[HISS] Mg4IrPtAl2 [P-6m2], Mn substituting for Mg (next to 3 Al, 3 Ir, 4 Mg and 1 Pt), 1 in 16: density of electronic states g(E) within roughly 0.4 eV on either side of the Fermi level = 0.373 states/eV per atom, degree of spin polarisation around E_F = 3.44 %, net spin magnetisation per cell = 3.959 Bohr magnetons, maximum site-projected spin moment = 4.536 Bohr magnetons